Calculated properties

Al(N(CH$_3$)$_2$)2I* → Al(N(CH$_3$)$_2$)2* + I* on the Al-terminated Al$_3$Ta(110) surface was studied in rev-vdW-DF2, where its TS Al···I distance (bond cleavage) equals 3.92 angstrom, its rigid-slab imaginary frequency at the first-order saddle point, given as a positive number equals 19 1/cm and its ΔZPE‡ (forward) equals -0.03 eV. Ga-site B paired with N-site P in wurtzite GaN [P6$_3$mc] (lowest-energy configuration for each charge state) was studied in HSE06 (remark: not checked against measurements), where its relaxation volume of the defect with charge 0 equals 1.2 Å³, its slope of the defect formation energy versus biaxial strain in the (001) plane (tensile positive) for charge state 0 equals -27 meV/%, its strain derivative of the defect formation energy for uniaxial stress along [100] (tensile strain positive), charge state 0, minimum over defect orientations equals -26 meV/% and its highest slope of formation energy vs. tensile strain among defect orientations, uniaxial stress along [100], charge 0 equals 25 meV/%. An O atom (bonded to 1 In, 1 Ga and 1 Zn at 1.82 to 2.06 Å) in amorphous oxide with a metal composition of In:Ga:Zn = 1:1:2 (no defects, quench #4) was studied in LAK on r2SCAN geometries (remark: such values missed their lab check; a learned potential made the glass), where its C_Q (e²qQ/h) of ¹⁷O equals 4.24 MHz. Vacancy-mediated migration of Ni in TiC [Fm$\bar{3}$m] (substitutional on the C site, paired with V_C) was studied in PBEsol on r2SCAN geometries (remark: not checked against measurements; activation energies built on it missed their lab check), where its 3D migration barrier equals 2.23 eV and its highest transition-state energy among the impurity hops, referenced to the ground-state impurity–vacancy complex equals 0.33 eV. Within ωB97X-D3(BJ), gaseous SnF(NH2) (name: amidofluorotin) is found to have a Sn Hirshfeld charge of 0.49 e, a F Hirshfeld charge of -0.34 e and a q$_{Hirshfeld}$(NH2 ligand) of -0.15 e. Within HSE06-D3(BJ)//r2SCAN+rVV10, the etch step *Al + *NH2 + HCl(g) → *Al-Cl + NH3(g) (HCl turning NH2 into NH3) on (10$\bar{1}$0) surface of AlN with one NH$_2$ bonded to each outermost aluminum atom and one H to each outermost nitrogen atom (simulation box with 0.93 nm² in-plane area) (remark: not checked against measurements) is found to have a reaction energy from separated reactants to separated products of -0.97 eV and a reaction energy from separated reactants to separated products at the most favorable site found of -1.09 eV. the transition state of the gas-phase reaction CoCp(CO)2 + SiCl(OSiH3)3 → CoCl(CO)2 + Si(OSiH3)3(cyclo[CHCHCHCHCH]) (triplet path; second reactant: a molecular model of a chloride; surface modeled: silica) was studied in ωB97X-D3(BJ), where its length of the breaking Co–C bond equals 2.17 angstrom, its Mayer bond order of the breaking Co–C bond equals 1.33, its length of the breaking Si–Cl bond equals 2.60 angstrom, its Mayer bond order of the breaking Si–Cl bond equals 0.34, its Co···Cl separation in the nascent bond equals 2.39 angstrom and its BO_Mayer(Co–Cl) of the forming bond equals 0.53. Within r2SCAN+rVV10, scandium and tantalum co-doped ZrO$_2$, monoclinic P21/c polymorph, 12.5% and 12.5% of cation sites respectively (no applied stress, one SQS realization with cell contents Zr$_{24}$Sc$_4$Ta$_4$O$_{64}$) (remark: not checked against measurements) is found to have a Hill-averaged bulk modulus of 169 GPa and a Hill shear modulus, G$_H$ of 93 GPa. Within HSE06, In-site Ni in bixbyite In$_2$O$_3$ [Ia$\bar{3}$] (charge -1, spin 1, on the In site with 6 O at a mean 2.18 Å, about S6 symmetry, nucleus: Ni with 6 O at 2.15 Å, part of the defect and with the most spin) is found to have a spin-up minus spin-down electron count in the atom's Voronoi cell of 1.762 electrons, a spin-up minus spin-down s occupation in the atom's PAW sphere of 0.003 electrons, a PAW-sphere p spin population of the atom of 0.001 electrons and an integrated d spin density inside the atomic PAW sphere of 1.744 electrons. Within DD-RSH-CAM, In-site Y in InAl$_7$N$_8$ [Cm] (alloy with ordered site occupancies) is found to have a minimum Y–N interatomic distance in charge state +2 of 2.13 angstrom, a Δr(Y) from the lattice site, q = +2 of 0.12 angstrom, a minimum Y–N interatomic distance in charge state +1 of 2.12 angstrom and a Δr(Y) from the lattice site, q = +1 of 0.14 angstrom. an isolated pair of neutral Pd and Sn atoms (lowest electronic state found) was studied in scalar-relativistic r2SCAN, where its energy spacing of the two most stable electronic configurations identified at an interatomic distance of 1.8 Å equals 0.46 eV, its energy spacing of the two most stable electronic configurations identified at an interatomic distance of 2 Å equals 0.54 eV and its energy spacing of the two most stable electronic configurations identified at an interatomic distance of 2.2 Å equals 0.49 eV. gaseous SiCl2(OtBu) (name: (tert-butoxo)dichlorosilicon) was studied in ωB97X-D3(BJ), where its Si Hirshfeld charge equals 0.32 e, its least positive Hirshfeld charge at a single Cl center equals -0.13 e, its most positive Hirshfeld charge on a single Cl atom equals -0.12 e, its net Hirshfeld charge on the OtBu ligand equals -0.08 e, its integrated spin density on the Si atom (Hirshfeld partitioning) equals 0.66 and its min. Hirshfeld spin on one Cl atom equals 0.11. The reaction O-H* + MoCp2H2 → O-MoH2(C5H5)* + CpH (MoCp2H2 = bis(cyclopentadienyl)dihydridomolybdenum) at a full inhibitor layer of bis(dimethylamino)dimethylsilane (bound by SiMe2(NMe2)2 + H* → SiC4H12N* + C2H7N; 1.8 per nm²), less one molecule per cell, on a-Al$_2$O$_3$ slab with 7.2 surface OH per nm² (at a gas pressure of 10 Pa, in a 1.11 nm² simulation cell) was studied in transition-state theory on ωB97M-V//r2SCAN+rVV10 (remark: not checked against measurements; one patch of a glass that a learned potential made; the slab has a lower form; with estimated vibrations), where its log10 of the net rate per site in s⁻¹ at 150 °C, ignoring competing reactions equals -17.2, its log10 of the net rate per site in s⁻¹ at 250 °C, ignoring competing reactions equals -13.7 and its log10 of the net rate per site in s⁻¹ at 350 °C, ignoring competing reactions equals -11.7. initially bare m-ZrO$_2$($\bar{1}$11) after substitution of 5.3 O/nm² by 2 Br per O removed (periodic surface cell, 1.33 nm² in area) was studied in r2SCAN+rVV10 (remark: a rebuilt layer, which a real surface needn't reach), where its broken backbonds per supercell equals 3. Within rev-vdW-DF2//r2SCAN+rVV10, the reaction Br* + H* → HBr(g) (recombinative desorption) at the two atoms of one dimer (Si-Br and Ge-H) on otherwise hydrogen-terminated Si(001) 2x1 surface (slab model with a 2.36 nm² lateral cell) (remark: r2SCAN+rVV10 missed its lab check on barriers; no saddle was found) is found to have an activation energy barrier (E$_a$) of 2.45 eV. the gas-phase electron-impact dissociative ionization e + Nb(SH)$_3$ → Nb(SH)$_2$⁺ + SH + 2e was studied in PBE0-D3(BJ)//ωB97X-D3(BJ) (remark: not checked against measurements; the neutral has a lower form), where its E$_{th}$ (thermochemical, 0 K) equals 10.83 eV. An O atom (bonded to C, and to Hf of the surface) of intact adsorbed tBuCOOH on amorphous HfO2 with 6.7 OH per nm² (coverage 0.84 per nm²) was studied in HSE06 ΔSCF on r2SCAN+rVV10 geometries (remark: its lab check passed, but had no case like this; one small patch, and a learned potential made the glass; at best metastable, as a reacted form is lower), where its O 1s XPS peak position on a binding-energy scale zeroed at the adsorbate-free surface's vacuum level and calibrated with one measured line equals 537.09 eV and its O 1s CLS relative to the substrate component equals 2.74 eV. Within r2SCAN+rVV10, tetragonal P42/nmc ZrO$_2$ with Zn and W substituting 3.12% and 3.12% of the cations, respectively (no applied stress, one SQS realization with cell contents Zr$_{30}$ZnWO$_{64}$) (remark: this method missed its lab check) is found to have a ⟨ε^S⟩, static relative permittivity of 50.0, a smallest principal static relative permittivity, strain-clamped of 19.2, an intermediate principal clamped static permittivity ε^S of 62.1 and a largest principal low-frequency dielectric constant, clamped (fixed strain) of 68.6. gaseous AsCl2Br (name: bromodichloroarsine) was studied in PBE0-D3(BJ)//ωB97X-D3(BJ) (remark: not checked against measurements), where its IP_ad equals 10.02 eV, its E(neutral) − E(anion) with both at the neutral equilibrium geometry equals 0.43 eV, its adiabatic EA equals 1.91 eV and its vertical electron detachment energy of the anion equals 3.82 eV. Within r2SCAN + one-dimensional multiphonon theory with HSE06 coupling, Ge on Si's site next to interstitial H in diamond cubic Si [Fd-3m] (net spin 1 μB at charge 0 and 0 μB at charge -1, in a metastable form at charge 0) (remark: one charge is never the lowest (negative U); from an extrapolated curve; other routes probably dominate; near or past the s-wave limit, so it only shows fast capture; such values missed their lab check badly, and real capture can be far faster) is found to have a direct multiphonon hole capture cross-section at room temperature, charge state -1 of 8e-14 cm². Within LAK on r2SCAN geometries, an O atom (bonded to 1 Ga and 3 Zn; 2.26 Å from the defect) at an O vacancy holding two H (charge +2; as one H on metal and a hydroxyl; the missing O was bonded to 3 In and 1 Zn; nearest metals In at 2.0 Å, In at 2.3 Å, In at 2.4 Å, Zn at 2.4 Å and Zn at 3.0 Å) in amorphous InGaZnO$_4$ (remark: such values missed their lab check; a learned potential made the glass) is found to have a C_Q (e²qQ/h) of ¹⁷O of -2.45 MHz. gaseous GaMe(SiMe3) (name: methyl(trimethylsilyl)gallium) was studied in r2SCAN-D4//ωB97X-D3(BJ) (remark: not checked against measurements), where its vertical IP equals 6.45 eV, its IP_ad equals 5.54 eV, its E(neutral) − E(anion) with both at the neutral equilibrium geometry equals 0.44 eV, its adiabatic EA equals 0.98 eV and its vertical electron detachment energy of the anion equals 1.38 eV. Ni adatom on free-standing 1H-MoS$_2$ monolayer with a θ = 21.8° 5-7 tilt GB featuring Mo-Mo bonds was studied in r2SCAN+rVV10 (remark: not checked against measurements; assumes that the spin changes freely; leaving the opening costs more), where its trans-sheet penetration energy barrier measured from the as-landed position equals 0.97 eV. Within ωB97M-V//ωB97X-D3(BJ), the dissociation of gaseous Al(GeH3)Cl2⁻ into AlCl2 and GeH3⁻ (remark: not checked against measurements) is found to have an energy change on dissociation at 0 K of 2.52 eV.